When FeCo$_{2}$Ni$_{2}$Pt in Amm2, No. 38 (Amm2 configuration, 50% heteroatomic pairs) is calculated with PET-OMat-S (machine-learned potential), the energy relative to the Cm order is 8.436 meV/atom.

When Sr2BiSbO2S3 in P-1 (P-1 order with 60% unlike pairs) is calculated with MACE-MPA-0 (machine-learned potential), the energy relative to the Cm order is -0.035 meV/atom.

When FeCo$_{3}$Pd in P1, No. 1 (ordered, space group P1) is calculated with HSE12 (remark: doubtful: it includes the strain energy of another functional's geometry), the energy relative to the Cm order is 7.236 meV/atom.

When Ba$_{2}$Sr$_{2}$SnS$_{5}$ in P1, No. 1 (P1 configuration, 56% heteroatomic pairs) is calculated with PET-OMat-S (machine-learned potential) (remark: doubtful: the cells may differ in a second way, such as a distortion that only some of them made, so their differences needn't come from the stated change), the energy relative to the Cm order is -0.771 meV/atom.

We ran vdW-DF-cx on LiCdInTe$_{2}$Se in P1, No. 1 (P1 configuration, 56% heteroatomic pairs) (remark: doubtful: it includes the strain energy of another functional's geometry) and found that its energy relative to the Cm order is 13.65 meV/atom.

We ran DFT-HSE06 on Hf$_{2}$NbVN$_{4}$ in P$\bar{1}$, No. 2 (P$\bar{1}$ configuration, 80% heteroatomic pairs) (remark: doubtful: it includes the strain energy of another functional's geometry) and found that its energy relative to the Cm order is -8.145 meV/atom.

We ran HSE12s on Ag$_{3}$AuSb$_{4}$Te$_{4}$ in P$\bar{1}$, No. 2 (P$\bar{1}$ configuration, 50% heteroatomic pairs) (remark: doubtful: it includes the strain energy of another functional's geometry) and found that its energy relative to the Cm order is -0.844 meV/atom.

We ran PBEsol+D3(BJ) on AuZnInSe3 in Cc (P1 order with 71% unlike pairs) (remark: doubtful: it includes the strain energy of another functional's geometry) and found that its energy relative to the Cm order is -1.672 meV/atom.

When AlIn3Se4 in Cm (P1 order with 0% unlike pairs) is calculated with r2SCAN0 (remark: doubtful: it includes the strain energy of another functional's geometry), the energy relative to the Cm order is 6.557 meV/atom.

We ran DFT-PBEsol on orthorhombic InGaAl2N3P in Imm2, orthorhombic and found that its energy relative to the Cm order is 6.162 meV/atom.

When Li$_{2}$HgGeS$_{3}$Se in P1, No. 1 (P1 configuration, 50% heteroatomic pairs) is calculated with r2SCAN-L (remark: doubtful: it includes the strain energy of another functional's geometry), the energy relative to the Cm order is 9.375 meV/atom.

We ran DFT-HSE06 on Al2SSeTe in P1 (P1 order with 62% unlike pairs) (remark: doubtful: it includes the strain energy of another functional's geometry) and found that its energy relative to the Cm order is -11.66 meV/atom.